First-principles data

* clean (110) surface of RuAl, N atom (bonded to H and 2 C, and to Ru of the surface) of intact adsorbed HNEt2, coverage = 1.00/nm2: r2SCAN ΔSCF on r2SCAN+rVV10 geometries (remark: not checked against measurements) core-level N 1s binding-energy shift (relative to N bonded to H and 2 C in gaseous HNEt2, after adding the adsorbate-free surface's work function) 0.36 eV, initial-state part of the N 1s shift (relative to N bonded to H and 2 C in gaseous HNEt2, after adding the adsorbate-free surface's work function) 2.94 eV, final-state (screening) part of the N 1s shift (relative to N bonded to H and 2 C in gaseous HNEt2, after adding the adsorbate-free surface's work function) -2.58 eV
* monoclinic tungsten(IV) chloride (WCl$_4$) [C2/m]: rev-vdW-DF2 (remark: has imaginary modes) highest phonon frequency, without LO-TO splitting 387 cm-1, zero-point energy 0.037 eV/atom, vibrational entropy at 298 K per mole of formula units 156.9 J/(mol K)
* stack of amorphous SiO2 on monolayer MoS2, IF1: r2SCAN+rVV10 (remark: one small model of the interface; the same calculation in HSE06 missed its lab check) valence band offset (VBM of monolayer MoS2 less that of amorphous SiO2) 2.07 eV, conduction band offset (CBM of amorphous SiO2 less that of monolayer MoS2) 2.45 eV
* a-In-Ga-O (cation ratio In:Ga = 3:1), O atom (neighbours Ga at 1.84 Å (which has 4 O), In at 2.08 Å (5 O), In at 2.13 Å (5 O); 2.16 Å from the defect) at an O vacancy (charge +2; the missing O was bonded to 4 In; nearest metals In at 2.3 Å, In at 2.3 Å, In at 2.5 Å, In at 3.0 Å and In at 3.2 Å), spectrum broadened by 1 eV, photon energies calibrated using the experimental ZnO peak: r2SCAN with half a core hole (remark: not checked against measurements; a learned potential made the glass; includes a lasting rearrangement of the glass) peak cross-section of the O K-edge absorption (1st of 2 peaks) 1.36 Mb, peak cross-section of the O K-edge absorption (2nd of 2 peaks) 0.40 Mb
* aluminium nitride (AlN), pair made of a vacant nitrogen site and aluminum-site germanium, charge +2, atom: N with 3 Al at 1.91 to 1.93 Å and 1 Ge at 1.92 Å, 1.9 Å from the defect: r2SCAN ΔSCF (remark: such values missed their lab check) core-level N 1s binding-energy shift (relative to the perfect crystal) 1.29 eV, initial-state part of the N 1s shift (relative to the perfect crystal) 1.64 eV, final-state (screening) part of the N 1s shift (relative to the perfect crystal) -0.35 eV
* amorphous Ga$_2$O$_3$, O atom (bonded to 3 Ga; 3.09 Å from the defect) at interstitial H (charge +1; as a hydroxyl; nearest metals Ga at 2.4 Å, Ga at 2.5 Å, Ga at 2.8 Å, Ga at 3.3 Å and Ga at 3.3 Å): LAK on r2SCAN geometries (remark: such values missed their lab check; a learned potential made the glass; includes a lasting rearrangement of the glass) quadrupole coupling C_Q of ¹⁷O 5.03 MHz
* quartz (silicon(IV) oxide) [P3$_2$21], vacant silicon site, in the q = 0 charge state: r2SCAN (remark: such values missed their lab check) initial-state O 1s binding-energy shift from the perfect crystal (one atom 3.4 Å from the defect's centre, the lower in value of 2 sorts there) -0.16 eV, initial-state O 1s binding-energy shift from the perfect crystal (one atom 3.4 Å from the defect's centre, the higher in value of 2 sorts there) 0.07 eV, initial-state O 1s binding-energy shift from the perfect crystal (one atom 3.6 Å from the defect's centre, the lower in value of 2 sorts there) -0.31 eV, initial-state O 1s binding-energy shift from the perfect crystal (one atom 3.6 Å from the defect's centre, the higher in value of 2 sorts there) -0.13 eV, initial-state O 1s binding-energy shift from the perfect crystal (one atom 4.0 Å from the defect's centre) 0.09 eV, initial-state O 1s binding-energy shift from the perfect crystal (one atom 4.1 Å from the defect's centre) 0.03 eV
* the gas-phase dissociative ionization e⁻ + SiH(SH) → SiH⁺ + SH + 2 e⁻: B2GP-PLYP-D3(BJ)//ωB97X-D3(BJ) (remark: not checked against measurements) thermochemical threshold energy at 0 K 11.62 eV
* amorphous In-Ga-Zn oxide (In:Ga:Zn = 3:1:2), Ga atom (bonded to 4 O and 1 H; to 5 O without the defect; 1.73 Å from the defect) at an O vacancy holding two H (charge 0; as two H on metals; the missing O was bonded to 1 In, 1 Ga and 2 Zn; nearest metals Zn at 1.9 Å, Ga at 1.9 Å, Zn at 2.2 Å, In at 2.8 Å and Ga at 3.4 Å): r2SCAN (remark: such values missed their lab check; a learned potential made the glass) quadrupole coupling C_Q of ⁷¹Ga 10.1 MHz, field-gradient asymmetry η 0.43
* BN [F-43m], O on N's site, net spin 0 μB at charge +1 and 1 μB at charge 0: HSE06 (remark: one charge is never the lowest (negative U)) transition level above valence band (+1/0) 5.42 eV, transition level below conduction band (+1/0) 0.36 eV [measured: BN (h-BN, P63/mmc): defect level below the conduction band 0.6 eV (for O, donor, O on N site); BN (hexagonal, P63/mmc): defect level below the conduction band 0.56 eV (for O, donor, O on N site, temperature-dependent resistivity)]
* gaseous CF3CCHC(O)CF3: ωB97M-V//ωB97X-D3(BJ) (remark: not checked against measurements) adiabatic ionization energy (the cation is rearranged) 8.35 eV
* model native oxide of Cu: Cu$_2$O(100), bridging OH coverage 5.6 per nm², WCl5 adsorbed, in-plane cell area 1.43 nm²: transition-state theory on r2SCAN+rVV10 (remark: not checked against measurements; a lower, reacted state exists; an electron probably moves on adsorption; includes a rearrangement of the surface) Arrhenius activation energy of molecular desorption (250 °C) 2.23 eV, log10 of the prefactor of molecular desorption in s⁻¹ (250 °C) 17.6, log10 of the rate constant of molecular desorption in s⁻¹ (150 °C) -9.0, log10 of the rate constant of molecular desorption in s⁻¹ (250 °C) -3.9, log10 of the rate constant of molecular desorption in s⁻¹ (350 °C) -0.4, log10 of the rate constant of molecular desorption in s⁻¹ (450 °C) 2.0
* gas-phase dissociative ionization e⁻ + InMe(NHMe) → InMe⁺ + NHMe + 2 e⁻: PBE0-D3(BJ)//ωB97X-D3(BJ) (remark: not checked against measurements) thermochemical threshold energy at 0 K 8.57 eV
* amorphous InGaZnO$_4$ cooled from the melt at 3 K/ps, O atom (neighbours Ga at 1.79 Å (which has 3 O), In at 2.14 Å (5 O), In at 2.25 Å (6 O); 1.99 Å from the defect) at an O vacancy (charge +2; the missing O was bonded to 1 In and 2 Ga; nearest metals Ga at 2.2 Å, In at 2.5 Å, Ga at 2.7 Å, Ga at 3.2 Å and In at 3.7 Å), spectrum broadened by 1 eV, photon energies calibrated using the experimental ZnO peak: r2SCAN with half a core hole (remark: not checked against measurements; a learned potential made the glass; includes a lasting rearrangement of the glass) peak cross-section of the O K-edge absorption (1st of 3 peaks) 1.21 Mb, peak cross-section of the O K-edge absorption (2nd of 3 peaks) 1.12 Mb, peak cross-section of the O K-edge absorption (3rd of 3 peaks) 0.46 Mb
* hexagonal Pb3 Sn1 Zr5 [P6$_3$/mcm], relaxed using the r2SCAN functional: HSE06 + Boltzmann transport with a constant relaxation time (remark: the same calculation in r2SCAN missed its lab check on Hall coefficients for a constant mean free path; so anisotropic that a polycrystal's value can lie far from the mean) ordinary weak-field Hall coefficient at 295 K (negative if electron-like) (field along a) -2.22 ×10⁻¹⁰ m³/C, ordinary weak-field Hall coefficient at 295 K (negative if electron-like) (field along c) 5.21 ×10⁻¹⁰ m³/C, ordinary weak-field Hall coefficient at 295 K (negative if electron-like) (averaged over directions) 0.255 ×10⁻¹⁰ m³/C
* Al-doped m-HfO$_2$ (P21/c), 12.5 cat% Al, with 3.12% compensating O vacancies, ε$_{xx}$ = ε$_{yy}$ = -2% referred to the polar phase's (111) plane, this phase's own lowest-energy orientation, one SQS realization, Hf$_{28}$Al$_4$O$_{62}$: r2SCAN+rVV10 mean Bader charge of Al 2.59 e, mean Bader charge of Hf 2.72 e, mean Bader charge of O -1.39 e